Computed values

Within PBEsol on r2SCAN geometries, one impact of a neutral 50 eV Ar atom on hydroxylated m-HfO2 (-111) bearing 2.3 on-top and 2.3 bridge-bonded OH/nm², after replacement of OH by F at 4.6/nm² (vertical incidence, aimed 0.1 Å from the highest Hf, line passing 1.88 Å from an F at z = +0.6 Å and 0.10 Å from an Hf at z = −0.4 Å (z up from the top), slab 0 K) (remark: not checked against measurements; the pseudopotentials make the closest collision's repulsion too high; one trajectory, not a mean; too near zero to tell its sign) is found to have a lasting change in total energy on going from the undisturbed target and free incident particle to the relaxed target plus any departed particles at rest of 0.00 eV.
One impact of a neutral 5 eV O atom on amorphous SiO2 with 1.4 free OH per nm² (incident along the normal, on a line that passes 0.34 Å from O 0.6 Å below the top and 1.46 Å from Si 1.2 Å below the top, slab at 0 K) was studied in r2SCAN+rVV10 on r2SCAN geometries (remark: not checked against measurements; one trajectory, not a mean; a learned potential made the glass), where its long-term energy change, relaxed O-bearing slab and sputtered species at rest, relative to the intact slab plus the free O projectile equals -2.40 eV.